Calculated properties

With DFT-PBEsol, we obtain for the band of the antisymmetric deformation of CH3 bonded to Si (2 modes per cell) at the reacting site after the step SiH3CH3(g) → SiH2CH3* + H* (at neighbouring atoms of two dimers in one row (bare Ge and bare Ge)) on silicon (001) (clean, 2x1 reconstruction) (simulation cell of 2.4 nm²) (remark: not checked against measurements; the product may have lower forms) a per-cell infrared absorption intensity for light polarized normal to the surface of 0.2 km/mol.
Calculations on the band of the C-H stretch of CH bonded to two C and Ru (5 modes per cell) at the reacting site after the step O-H* + RuCp2 → O-Ru(C5H5)* + CpH on α-cristobalite SiO2(101) with 4.9 single silanols per nm² (1.6 nm² cell) with rev-vdW-DF2 (remark: not checked against measurements; the product may have lower forms) yield a per-cell infrared absorption intensity for light polarized normal to the surface of 3.0 km/mol.
With rev-vdW-DF2, we obtain for the band of the bend of NH bonded to two Si (mixed with the antisymmetric Si-N stretch of NH bonded to two Si; 9 modes per cell) on β-Si3N4(0001) with 6.0 Si-H and 6.0 NH per nm² (1.5 nm² cell) (remark: not checked against measurements) a per-cell infrared absorption intensity for light polarized normal to the surface of 150 km/mol.
Calculations on the band of the skeletal bend at Mo bonded to Cl and four O (mixed with the skeletal bend at Hf bonded to seven O; one mode per cell) at the reacting site after the step MoO2Cl2 → MoO2Cl* + Cl* on bare monoclinic HfO2(-111) (1.3 nm² cell) with r2SCAN+rVV10 (remark: not checked against measurements; the product may have lower forms) yield a per-cell infrared absorption intensity for light polarized normal to the surface of 28 km/mol.